DFT results

formula	space group	system	theory	remark	result
BaCaMn2O5	No. 123	Ca_Mn^0, 36-atom simulation cell	DFT (PBEsol)	not the ground state	D(E) averaged from about 0.4 eV below to about 0.4 eV above EF 0.227 states/eV per atom; spin polarization near the Fermi level 28.00 %; net μ_spin per cell 26.75 Bohr magnetons; largest atomic spin magnetic moment 3.245 Bohr magnetons
PtRh3	No. 194	Rh_Pt^0, 24-atom simulation cell	HSE12s	-	D(E) averaged from about 0.4 eV below to about 0.4 eV above EF 1.488 states/eV per atom
BaGeMg	No. 198	-	vdW-DF-C09	-	electron band mass 0.21 m_0
IrRu2Si3	No. 123	V_Ir^0, 24-atom simulation cell	DFT (r2SCAN)	-	average outward displacement of the defect's nearest neighbors -0.095 Å; greatest distance moved by any host atom 0.098 Å
C2TaW	-	(11-20) thin film, about 7 Å thick, with titanium in place of the outermost tantalum	HISS	-	calculated band-gap energy 0.00 eV
BaSr3O3	R3m	-	evGW@r2SCAN	-	calculated band-gap energy 0.94 eV
LaZr8	No. 139	-	PET-OMAD-S (machine-learned potential)	-	C44 33.28 GPa; ν_VRH 0.420; speed of sound (longitudinal, polycrystalline) 3.619 km s⁻¹; polycrystalline shear wave velocity 1.344 km s⁻¹; θD from elastic constants 159.1 K
Br5Cs2Ni(100)	No. 107	15.0 Å slab	vdW-DF-C09	-	net spin moment 0.12 μ_B/atom